Computed values

Q: What does DFT-r2SCAN give for a (100)-oriented surface of cubic Hf2SiN4 (space group Fd-3m)?
A: The work function φ is 4.74 eV.

Q: What does DFT-r2SCAN give for a (11-1)-oriented surface of monoclinic SnMgNa2Si4O12 (space group P2/c)?
A: The γ_surf is 1.15 J/m2.

Task: estimate the DFT-r2SCAN result for a neutral In vacancy in Hf5TaPt6In4Sb2 (space group C2).
Answer: total magnetic moment difference (cell with one vacancy minus perfect cell) 0.00 μB

Q: What does DFT-r2SCAN give for Au3GaAl8 (space group Pm-3m)?
A: The K0 is 108 GPa.

Task: estimate the DFT-r2SCAN result for tetragonal Fe9LaSi4 (space group I4/mcm).
Answer: calculated density 6.61 g cm⁻³, energy relative to competing phases 33 meV per atom, E_coh 4.90 eV atom⁻¹ and Fermi-level density of states 0.68 per eV per atom

Task: estimate the DFT-r2SCAN result for hexagonal Ta (space group P6/mmm) (remark: the magnetic order is undecided).
Answer: highest magnetic moment on any atom 0.07 μB, saturation magnetic polarisation Js 0.02 T, abs(P(EF)) 6 % and ferromagnetic stabilization energy relative to the lowest competing magnetic order 0.0 meV per magnetic atom

Task: estimate the rev-vdW-DF2 result for monoclinic Li2Cs3GeAsP2 (space group Cm).
Answer: ΔHf -0.54 eV atom⁻¹

Task: estimate the DFT-HSE06 result for monoclinic LiVO4H2 (space group C2/c).
Answer: calculated Eg 4.54 eV